Calculated properties

With r2SCAN+rVV10, we obtain for the reaction Sn-O + HCl → Sn-Cl + H-O of one molecule with one Sn-O bond in amorphous SnO2 network (in the reaction product formed at one typical 2.22 Å bond, where the attacked Sn had 7 O ligands and the departing O bound 3 Sn at 113° and 139° to that bond) (remark: a learned potential made the glass; other bonds change too; the molecule falls apart with no barrier; the attacked bond doesn't fully break) a distance from the attacked Sn to the leaving O of 2.33 Å, a distance from the attacked Sn to the molecule's Cl of 2.62 Å, a distance from the molecule's Cl to the transferred H of 3.52 Å and a distance from the leaving O to the transferred H of 0.98 Å.